Computed values

Compound  Symmetry  Functional  Formation energy [eV/atom]
Hf6CoNi3Si6  Cm  r2SCAN  -0.88